AuSbTeO₆ (P3̄1c) was studied in DFT (r2SCAN), where its volume-normalised absorption cross-section of a small spherical particle in water over 400–700 nm equals 6.2 μm²/μm³ and its volume-normalised absorption cross-section of a small spherical particle in water over 700–1350 nm equals 5.1 μm²/μm³.
ScAuIn (P6̄2c) was studied in DFT (r2SCAN), where its volume-normalised absorption cross-section of a small spherical particle in water over 400–700 nm equals 14 μm²/μm³ and its volume-normalised absorption cross-section of a small spherical particle in water over 700–1350 nm equals 3.5 μm²/μm³.
AgPdSnSe₄ (Imma) was studied in DFT (r2SCAN), where its volume-normalised absorption cross-section of a small spherical particle in water over 400–700 nm equals 17 μm²/μm³ and its volume-normalised absorption cross-section of a small spherical particle in water over 700–1350 nm equals 7.7 μm²/μm³.
Within DFT (r2SCAN), Ti5SiB2 (I4/mcm) is found to have a volume-normalised absorption cross-section of a small spherical particle in water over 400–700 nm of 14 μm²/μm³ and a volume-normalised absorption cross-section of a small spherical particle in water over 700–1350 nm of 5.6 μm²/μm³.
CaIn₇ (Fm3̄m) was studied in DFT (r2SCAN), where its volume-normalised absorption cross-section of a small spherical particle in water over 400–700 nm equals 5.9 μm²/μm³ and its volume-normalised absorption cross-section of a small spherical particle in water over 700–1350 nm equals 1.2 μm²/μm³.
NaLiBaSn (F4̄3m) was studied in DFT (r2SCAN), where its volume-normalised absorption cross-section of a small spherical particle in water over 400–700 nm equals 14 μm²/μm³ and its volume-normalised absorption cross-section of a small spherical particle in water over 700–1350 nm equals 6.1 μm²/μm³.
Within r2SCAN+rVV10, BiRh₂Te₂ (P6₃/mmc) is found to have a volume-normalised absorption cross-section of a small spherical particle in water over 400–700 nm of 17 μm²/μm³ and a volume-normalised absorption cross-section of a small spherical particle in water over 700–1350 nm of 4.7 μm²/μm³.
Within DFT (r2SCAN), NiPtGa₄ (P4/mmm) is found to have a volume-normalised absorption cross-section of a small spherical particle in water over 400–700 nm of 22 μm²/μm³ and a volume-normalised absorption cross-section of a small spherical particle in water over 700–1350 nm of 2.0 μm²/μm³.
Y₃Au₇Si₄ (C2/m) was studied in DFT (r2SCAN), where its volume-normalised absorption cross-section of a small spherical particle in water over 400–700 nm equals 14 μm²/μm³ and its volume-normalised absorption cross-section of a small spherical particle in water over 700–1350 nm equals 5.0 μm²/μm³.
Within DFT (r2SCAN), SrCa₂Ga₂Si₂ (Immm) is found to have a volume-normalised absorption cross-section of a small spherical particle in water over 400–700 nm of 12 μm²/μm³ and a volume-normalised absorption cross-section of a small spherical particle in water over 700–1350 nm of 5.8 μm²/μm³.
Within DFT (r2SCAN), La₂CuGa (Pmmn) is found to have a volume-normalised absorption cross-section of a small spherical particle in water over 400–700 nm of 16 μm²/μm³ and a volume-normalised absorption cross-section of a small spherical particle in water over 700–1350 nm of 3.7 μm²/μm³.
Re₆IrPd (P6̄m2) was studied in DFT (r2SCAN), where its volume-normalised absorption cross-section of a small spherical particle in water over 400–700 nm equals 6.6 μm²/μm³ and its volume-normalised absorption cross-section of a small spherical particle in water over 700–1350 nm equals 3.8 μm²/μm³.
ordered CaIn₀.₂₅Ga₀.₇₅ (Pmm2) was studied in DFT (r2SCAN), where its volume-normalised absorption cross-section of a small spherical particle in water over 400–700 nm equals 27 μm²/μm³ and its volume-normalised absorption cross-section of a small spherical particle in water over 700–1350 nm equals 4.0 μm²/μm³.
Within DFT (r2SCAN), Sc₃Ni₆Ge₂ (Im3̄m) is found to have a volume-normalised absorption cross-section of a small spherical particle in water over 400–700 nm of 17 μm²/μm³ and a volume-normalised absorption cross-section of a small spherical particle in water over 700–1350 nm of 3.6 μm²/μm³.
Within DFT (r2SCAN), La₃Mg₇Ir₄ (C2/m) is found to have a volume-normalised absorption cross-section of a small spherical particle in water over 400–700 nm of 16 μm²/μm³ and a volume-normalised absorption cross-section of a small spherical particle in water over 700–1350 nm of 5.1 μm²/μm³.
Y₃Pd₄Ge₄ (Immm) was studied in DFT (r2SCAN), where its volume-normalised absorption cross-section of a small spherical particle in water over 400–700 nm equals 13 μm²/μm³ and its volume-normalised absorption cross-section of a small spherical particle in water over 700–1350 nm equals 5.9 μm²/μm³.